Computed values

Ni(dmap)2 adsorbed on Si-terminated NiSi2(111), dmap: 1-dimethylamino-2-propoxide | rev-vdW-DF2 (remark: this method missed its lab check) | ΔE_ads (negative for stable adsorption) -1.50 eV | formation energy w.r.t. Ni(s) + CH4(g) + H2O(g) + NH3(g) + H2(g) 8.31 eV
BI3 bound to hydroxylated α-Al2O3(0001), areal density of bridging OH 15.3/nm², coverage 0.73 per nm², intact | r2SCAN+rVV10 (remark: not checked against measurements; a bond of the surface opens) | binding energy to the surface (negative if bound) -1.73 eV
NEt3 adsorbed on β-Si3N4(0001) with 6.0 NH2 and 6.0 NH per nm², coverage 0.67 per nm², intact | ωB97M-V//r2SCAN+rVV10 (remark: not checked against measurements) | binding energy to the surface (negative if bound) -0.62 eV
PhSH adsorbed on Si0.5Ge0.5(100)-(2×1), with one H on each dimer atom, coverage 0.82 per nm², intact | rev-vdW-DF2//r2SCAN+rVV10 (remark: not checked against measurements; one random arrangement of the alloy) | binding energy to the surface (negative if bound) -0.41 eV
CH2F2/anatase TiO2(101) adsorption system with a bare substrate, coverage 0.86 per nm², intact | HSE06-D3//r2SCAN+rVV10 (remark: not checked against measurements) | binding energy to the surface (negative if bound) -0.51 eV
Al(N(CH3)2)2Cl adsorbed on the Al/Ir-terminated IrAl(110) surface | RPBE//rev-vdW-DF2 (remark: the same calculation in rev-vdW-DF2 missed its lab check) | ΔE_ads (negative for stable adsorption) -1.32 eV | formation energy w.r.t. Al(s) + CH4(g) + NH3(g) + HCl(g) + H2(g) 1.87 eV
CH2NH adsorbed on Mo(111) | optB88-vdW//rev-vdW-DF2 (remark: the same calculation in rev-vdW-DF2 missed its lab check) | ΔE_ads (negative for stable adsorption) -2.33 eV | reaction energy to form it from the gases CH4, NH3 and H2 0.01 eV
CF4 adsorbed on freestanding graphene, coverage 0.77 per nm², intact | r2SCAN+rVV10 (remark: not checked against measurements) | binding energy to the surface (negative if bound) -0.22 eV
SiH2I2 adsorbate on a clean bixbyite Y2O3(111) slab, coverage 0.52 per nm², intact | r2SCAN+rVV10 (remark: not checked against measurements; at best metastable, as a reacted form is lower in r2SCAN+rVV10) | binding energy to the surface (negative if bound) -0.70 eV
Ni(acac)2 adsorbed on Ni/Si-terminated NiSi(111) precovered with 1.3 acac per nm², 1.54 nm² cell, acac: acetylacetonate | rev-vdW-DF2 (remark: this method missed its lab check on clean surfaces) | ΔE_ads (negative for stable adsorption) -1.76 eV
N2O adsorbed on Co(0001) | r2SCAN+rVV10//rev-vdW-DF2 (remark: the same calculation in rev-vdW-DF2 missed its lab check; some starts fell apart, so it may be short-lived) | ΔE_ads (negative for stable adsorption) -0.93 eV | reaction energy to form it from the gases NH3, H2O and H2 3.95 eV
SiH3CH3 on Si-terminated tetragonal MoSi2(112) | rev-vdW-DF2 (remark: this method missed its lab check) | ΔE_ads (negative for stable adsorption) -0.32 eV | reaction energy to form it from the gases CH4, SiH4 and H2 -0.07 eV